Simulation summary

Task: estimate the LDA result for O8Si2SnZr (I-4) (ε_biax = -3% in the (001) plane).
Answer: electron effective mass 0.50 m_e

Q: What does r²SCAN give for AgBi2HgSr2 (P3m1) (ε_biax = -0.75% in the (0001) plane)?
A: The lattice constant a is 4.880 Å, the lattice parameter c is 18.32 Å, the ρ_calc is 7.922 g/cm3, the mean nearest-neighbour (NN) spacing is 3.082 Å, the d_min(Ag–first shell) is 2.819 Å and the maximum first-shell Ag–neighbour separation r_max is 2.823 Å.

Q: What does MEAM (force field) give for Pt3Ti2 (Cmcm) ([001] axis strained by +2.4%, remaining dimensions unchanged)?
A: The E(ε) − E(0) is 9.093 meV/atom and the axial stress under uniaxial loading (tensile positive) is 7.503 GPa.

Q: What does GW (G0W0@r2SCAN) give for BeCd3S2Se2 (R3m)?
A: The computed bandgap is 2.05 eV.

Task: estimate the r²SCAN result for NbO8Ti2W (C222).
Answer: atomic volume 11.4 Å³ per atom

Task: estimate the HSE06 result for D019 Co3Mo (remark: doubtful).
Answer: magnetic moment per atom 0.61 μB per atom

Task: estimate the rVV10 result for C5H9Br4Hg2NO2 (P1) (remark: doubtful: the cell isn't fully relaxed).
Answer: atomic volume 14.6 Å³ per atom

Q: What does rVV10 give for Mo3Te8V (Pmm2)?
A: The B_0 is 38 GPa.

Task: estimate the PBEsol result for InB3NP3 (Pm).
Answer: ΔE_f -0.04 eV per atom

Task: estimate the PBEsol result for Co4Cu3Ni (R-3m).
Answer: magnetic moment per atom 0.90 μB per atom

Task: estimate the r2SCAN+rVV10 result for C3Ge3Si4 (Cm).
Answer: computed bandgap 0.00 eV

Q: What does rev-vdW-DF2 give for FeTaTe3 (P2_1/m) (AFM stacking of FM (010) layers)?
A: The magnetic moment per atom is 0.00 μB per atom.